First-principles data

atomic H adsorbed on β-Si3N4(0001) carrying OH (6.0 per nm²) and NH (6.0 per nm²), areal density of adsorbates: 0.67 nm⁻² / r²SCAN+rVV10 (remark: the surface is metastable, as it has a lower form) / adsorbate net charge from Bader analysis: 0.01 e / vacuum level shift upon adsorption: -0.01 eV / unsigned net spin moment of the adsorbate by Hirshfeld population analysis: 0.81 μ_B
clean W(110) surface, C atom (in C2H5; bonded to 2 H and C, and to 3 W of the surface) of reacted EtI (split into C2H5 (on W) and I (on W)), adsorbed at an areal density of 0.88/nm² / RPBE ΔSCF on r²SCAN+rVV10 geometries (remark: not checked against measurements; other products may be lower) / core-level C 1s binding-energy shift (relative to C bonded to 2 H, C and I in gaseous EtI, after adding the adsorbate-free surface's work function): -1.84 eV
reaction Ti(CH3NCH2)* → Ti* + CH3NCH2* on Si-terminated C49-TiSi2(021) (axes a < c < b) / harmonic transition-state theory on RPBE//rev-vdW-DF2 (remark: the surface itself rearranges) / base-10 logarithm of the forward reaction rate constant in s⁻¹ at 200 °C: -4.7 / base-10 logarithm of the forward reaction rate constant in s⁻¹ at 300 °C: -1.7 / base-10 logarithm of the forward reaction rate constant in s⁻¹ at 400 °C: 0.3 / base-10 logarithm of the per-site reverse rate constant in s⁻¹ at 300 °C and unit coverages: 6.2
zinc-blende SiC (3C, F-43m) with 3.12% Bi substitution on the C sublattice (1.5×10²¹ dopants/cm³), neutral dopants arranged periodically, fixed undoped r2SCAN cell, without spin-orbit interaction / LAK on r²SCAN geometries (remark: not checked against measurements; the valence band edge is ill-defined) / theoretical mean energy of the lowest impurity band in the gap (above the valence band edge): 0.11 eV / theoretical bottom of the lowest impurity band in the gap (above the valence band edge): -0.08 eV / theoretical top of the lowest impurity band in the gap (above the valence band edge): 0.67 eV / filling of the lowest impurity band in the gap: 100 % / share on Bi of the lowest impurity band in the gap: 30 % / share on Bi's neighbors of the lowest impurity band in the gap: 17 %
gas-phase reaction [La(OSiMe3)3]2 → 2 La(OSiMe3)3 / a collision-limit estimate on ωB97M-V//PBE0-D3(BJ) (remark: not checked against measurements) / log10 of an upper bound on the high-pressure rate constant in s⁻¹ at 200 °C: -7.3 / log10 of an upper bound on the high-pressure rate constant in s⁻¹ at 300 °C: -2.2 / log10 of an upper bound on the high-pressure rate constant in s⁻¹ at 400 °C: 1.3
gaseous Rh(allyl)3⁺, doublet, cation of: tris(allyl)rhodium / ωB97X-D3(BJ) / net atomic charge of rhodium in the Hirshfeld scheme: 0.44 e / least positive Hirshfeld charge on one allyl ligand: 0.18 e / most positive Hirshfeld charge on one allyl ligand: 0.20 e / Hirshfeld spin density on Rh: 0.29 / lowest Hirshfeld spin population on one allyl ligand: 0.11 / highest Hirshfeld spin population on one allyl ligand: 0.41
α-Al2O3, S_i migration, path: the lowest for long-range travel, charge -2 / HSE (remark: not checked against measurements) / diffusion barrier: 2.32 eV
the first transition state in the aqueous cleavage of the Si-O bond of Si(OH)2F-OSi(OH)3 (a cluster model of SiO2) by water (helped by F⁻), 3 further explicit waters, etchant at 1 mol/L, associative path; at this point: Si-O forms / B3LYP-D4/C-PCM / Si–O distance to the leaving group: 1.628 angstrom / imaginary frequency magnitude: 147 cm-1 / Si-O distance (forming bond): 2.250 angstrom / entering group–reaction centre–leaving group angle: 85 degrees
L10 NiZn, (100) surface orientation, in-plane transport direction orthogonal to [010], no grain boundaries, purely diffuse surface scattering / r²SCAN + a Boltzmann size-effect model (remark: not checked against measurements; its bulk resistivity comes from a calculation that missed its lab check) / ρ_film (5 nm, 295 K): 9.51 uOhm cm / ρ_film (10 nm, 295 K): 6.18 uOhm cm / ρ_film (20 nm, 295 K): 4.35 uOhm cm
amorphous Ga-Zn oxide (Ga:Zn = 1:5), Zn atom (bonded to 4 O; 2.71 Å from the defect) at an O vacancy holding one H (charge +1; as H on metal; the missing O was bonded to 4 Zn; nearest metals Zn at 1.8 Å, Zn at 1.9 Å, Zn at 1.9 Å, Zn at 2.7 Å and Ga at 3.8 Å) / HSE06 on r²SCAN geometries (remark: such values missed their lab check; a learned potential made the glass) / C_Q(⁶⁷Zn): 35.1 MHz
amorphous In-Ga oxide (In:Ga = 1:1), In atom (bonded to 6 O; 2.89 Å from the defect) at an O vacancy holding two H (charge +2; as one H on metal and a hydroxyl; the missing O was bonded to 1 In and 2 Ga; nearest metals Ga at 1.8 Å, Ga at 1.9 Å, In at 2.4 Å, Ga at 3.4 Å and In at 3.8 Å) / r²SCAN (remark: such values missed their lab check, which had only other elements; a learned potential made the glass) / ¹¹⁵In NMR quadrupolar coupling parameter C_Q: 194 MHz / asymmetry parameter of the nuclear quadrupole interaction: 0.89
near-surface diffusion of atomic O into the Rh(111) slab, 1.8 O atoms/nm², from the lowest-energy site within 2.15 Å below the surface to the lowest-energy site at a depth of 2.15–4.3 Å / BEEF-vdW + harmonic transition-state theory on rescaled rev-vdW-DF2 geometries and vibrations / rate constant at 200 °C expressed as log₁₀(k/s⁻¹): -8.9 / rate constant at 300 °C expressed as log₁₀(k/s⁻¹): -5.0 / rate constant at 400 °C expressed as log₁₀(k/s⁻¹): -2.3